| formula | space group | case | functional | remark | result |
|---|---|---|---|---|---|
| adsorbed CH3NCH2 on Mo(321) | - | - | optB88-vdW//rev-vdW-DF2 | the same calculation in rev-vdW-DF2 missed its lab check | adsorption energy (negative if bound) -2.58 eV; formation energy (against CH4(g), NH3(g) and H2(g)) 0.47 eV |
| InGaZnO4 in the amorphous state | - | O atom (bonded to 2 In, 1 Ga and 1 Zn; 2.58 Å from the defect) at an O vacancy holding one H (charge +1; as H on metal; the missing O was bonded to 2 In and 2 Zn; nearest metals In at 2.0 Å, Zn at 2.2 Å, Zn at 2.2 Å, In at 2.6 Å and Zn at 3.2 Å) | HSE06 on r2SCAN geometries | such values missed their lab check; a learned potential made the glass | quadrupole coupling C_Q of ¹⁷O -2.66 MHz |
| α-cristobalite SiO2(101) surface with 4.9 single silanol groups per nm² | - | N atom (in C2H8NSi; bonded to 2 C and Si; accepting an H bond from O) of the adsorbed product of the step O-SiH(NMe2)2* → O-SiH2(NMe2)* + MeN=CH2 (earlier: SiH(NMe2)3 binds at O-H and loses NMe2 as HNMe2), adsorbate coverage of 0.61 per nm² | HSE06 ΔSCF on r2SCAN+rVV10 geometries | its lab check passed, but had no case like this; the product may have lower forms | core-level N 1s binding energy (from the vacuum level of the adsorbate-free surface, calibrated to one measured line) 404.86 eV |
| Ru(0001) (clean surface) | - | reaction HfCl4 → HfCl3* + Cl* at a full inhibitor layer of iodoethane (bound by EtI → C2H4* + I* + ½ H2; 2.5 per nm²), less one molecule per cell,, 1.57 nm² slab cell, gas phase at 10 Pa | transition-state theory on rev-vdW-DF2//r2SCAN+rVV10 | not checked against measurements; from a constrained structure, not a true saddle; the product can fall back, so it assumes a further step that takes 1 s; with estimated vibrations | log10 of the net rate per site in s⁻¹, ignoring competing reactions (150 °C) -0.7; log10 of the net rate per site in s⁻¹, ignoring competing reactions (250 °C) -0.5; log10 of the net rate per site in s⁻¹, ignoring competing reactions (350 °C) -0.3 |
| cubic palladium | #225 | interstitial sulfur diffusion, exposed to S2 at 1 bar, extrapolated from infinite dilution, ignoring compound formation | r2SCAN + harmonic transition-state theory | not checked against measurements; run without spin, though r2SCAN would give the crystal moments | log10 of the permeability in atoms/(m s) (800 °C) 14.4 |
| a free-standing (111) film of 5 cation layers cut from monoclinic (P21/c) HfO2 | - | at -3% biaxial strain, bare | r2SCAN+rVV10 | not checked against measurements | mean bond length in cation layer 1 (counted from the surface, mean of both faces) 2.085 Å; mean bond length in cation layer 2 (counted from the surface, mean of both faces) 2.099 Å; mean bond length in cation layer 3 (counted from the surface, mean of both faces) 2.099 Å |
| otherwise H-covered Si(001)-2×1 | - | reaction AlCl3(g) → AlCl2* + Cl* (dissociative adsorption) at the two atoms of one dimer (bare Si and bare Si), 2.36 nm² cell | transition-state theory on RPBE//r2SCAN+rVV10 | r2SCAN+rVV10 missed its lab check on barriers; the saddle may be that of another motion | log10 of the rate constant of crossing the barrier in s⁻¹ (from the adsorbed state, 400 °C) 12.1; log10 of the rate constant of crossing the barrier in s⁻¹ (from the adsorbed state, 600 °C) 12.2; log10 of the rate constant of crossing the barrier in s⁻¹ (from the adsorbed state, 800 °C) 12.3; log10 of the rate constant of crossing the barrier in s⁻¹ (from the adsorbed state, 1000 °C) 12.3 |
| bond scission of adsorbed CHCHCH that gives C2H2* and CH* on the Si-terminated (111) surface of CoSi2 | - | - | r2SCAN+rVV10//rev-vdW-DF2 | the same calculation in rev-vdW-DF2 missed its lab check | activation barrier from the adsorbed reactant 1.36 eV |
| W(110) (clean surface) | - | reaction [C2H3O2]* + Mo(C6H6)2 → [C2H3O2]Mo(C6H6)* + C6H6 at a full inhibitor layer of acetic acid (bound by AcOH → C2H3O2* + ½ H2; 7.4 per nm²), 1.48 nm² slab cell, gas phase at 10 Pa | transition-state theory on rev-vdW-DF2//r2SCAN+rVV10 | not checked against measurements; with estimated vibrations | Arrhenius activation energy of desorption of the gaseous product (250 °C) 0.59 eV; log10 of the rate constant of desorption of the gaseous product in s⁻¹ (250 °C) 11.0 |
| bare Rh(111) slab | - | C atom (bonded to 3 H and C; one of 2 alike) of intact adsorbed acetone, adsorbate coverage of 1.01 per nm² | r2SCAN ΔSCF on r2SCAN+rVV10 geometries | not checked against measurements | core-level C 1s binding-energy shift (relative to C bonded to 3 H and C in gaseous acetone, after adding the adsorbate-free surface's work function) -2.08 eV; initial-state part of the C 1s shift (relative to C bonded to 3 H and C in gaseous acetone, after adding the adsorbate-free surface's work function) 0.62 eV; final-state (screening) part of the C 1s shift (relative to C bonded to 3 H and C in gaseous acetone, after adding the adsorbate-free surface's work function) -2.70 eV |
| amorphous Si3N4 with 4.3 NH2 and 4.3 NH per nm² | - | HfCl4 adsorbed on a full inhibitor layer of acetic acid (bound by AcOH + NH2* → C2H3O2* + NH3; 4.3 per nm²), less one molecule per cell,, 1.16 nm² cell | r2SCAN+rVV10 | one patch of a glass that a learned potential made; the slab has a lower form | shortest distance from the molecule's Cl to the surface's H 2.25 Å; shortest distance from the molecule's Hf to the surface's N 2.35 Å; shortest distance from the molecule's Hf to an inhibitor's O 2.14 Å; height of the precursor's Hf above the undisturbed layer's top heavy atom -0.6 Å; net Bader charge of the adsorbed molecule -0.13 e |